{"formula": "ilmenite-type LiNbO3", "case": "Ir dopant on a Li site, 1 of 8 replaced", "xc": "DFT-PBEsol", "substitution energy E_sub [eV]": 6.85}
{"formula": "Cd5MgTe6", "sg": "R3", "case": "neutral Te vacancy (site 1 of 4), 24-atom supercell, referenced to the pure elements", "xc": "DFT-HSE06", "remark": "doubtful: it includes the strain energy of another functional's geometry", "E_f [eV]": 3.06}
{"formula": "B2LaTi2", "sg": "Fmmm", "xc": "SOGGA11", "electronic DOS in a window of about ±0.4 eV centered on the Fermi energy [states/eV per atom]": 0.763}
{"formula": "AgCr2S4", "sg": "C2/m", "xc": "HSE03", "net magnetic moment μ [μB per atom]": 0.73}
{"formula": "Hf2ScZn9", "sg": "C2/m", "xc": "DFT-HSE06", "remark": "doubtful: it includes the strain energy of another functional's geometry", "formation energy per atom [eV per atom]": -0.21}
{"formula": "Ba2In2O5", "sg": "C2/c", "case": "neutral Ba vacancy (site 2 of 2), 36-atom cell, from the pure elements", "xc": "vdW-DF2", "remark": "doubtful: it includes the strain energy of another functional's geometry", "E_f [eV]": 8.03}
{"formula": "VCo8", "sg": "I4/mmm", "xc": "DFT-r2SCAN", "remark": "doubtful", "formation energy per atom [eV per atom]": -0.02}
{"formula": "LaO6Sr2Ta", "sg": "P2_1/c", "case": "neutral O vacancy (site 1 of 3), 40-atom supercell", "xc": "Hartree-Fock", "theoretical energy separation between the highest filled and lowest empty states [eV]": 7.706}
{"formula": "ordered Sc0.25In0.25Al0.5N", "sg": "C2/m", "case": "(010)-oriented surface, 6.1 Å thick layer", "xc": "TM", "electron affinity [eV]": 3.58}
{"formula": "Ag3Al2NiTi6", "sg": "I4mm", "xc": "GAM", "remark": "doubtful: it includes the strain energy of another functional's geometry", "formation energy per atom [eV per atom]": 0.00}
{"formula": "GaMgRh", "sg": "P31m", "xc": "BLYP", "electronic DOS in a window of about ±0.4 eV centered on the Fermi energy [states/eV per atom]": 0.397}
{"formula": "CaP2Zn2", "sg": "P-3m1", "case": "neutral Zn vacancy, 30-atom supercell", "xc": "DFT-r2SCAN", "mean outward relaxation of the nearest neighbours around the defect [Å]": 0.023, "maximum displacement of a host atom from its unrelaxed position [Å]": 0.136}
{"formula": "CNbSnV", "sg": "P-6m2", "case": "(11-20)-oriented surface, 4.7 Å thick layer", "xc": "DFT-HSE06", "electronic DOS in a window of about ±0.2 eV centered on the Fermi energy [states/eV per atom]": 0.319}
{"formula": "Sc4FeCo3", "sg": "I4/mmm", "xc": "PET-OMat-S (machine-learned potential)", "formation energy per atom [eV per atom]": -0.27}
{"formula": "PPtY", "sg": "P-6m2", "case": "(11-20)-oriented surface, 6.1 Å thick layer", "xc": "WC", "remark": "doubtful: it includes the strain energy of another functional's geometry", "E_surf [J/m²]": 1.55}
{"formula": "CaAu2", "sg": "Imma", "case": "neutral Ca vacancy, 24-atom cell", "xc": "HSEsol", "electronic DOS in a window of about ±0.4 eV centered on the Fermi energy [states/eV per atom]": 0.263}